Nb (space group P6<sub>3</sub>/mmc) by r²SCAN => lattice constant a 5.475 Å, lattice constant c 8.657 Å, density 8.237 g/cm³, mean distance to the nearest neighbour 2.822 Å, shortest distance between two atoms 2.670 Å; vs measured: Nb (bc cubic, Im-3m): density = 8.57 g/cm³ (293 K)
CrIr3 (space group P63/mmc) by LDA (VWN) => density of states within about 0.4 eV of the Fermi level 0.874 states/eV per atom, spin polarisation near the Fermi level 12.35 %, largest spin moment on one atom 0.448 μB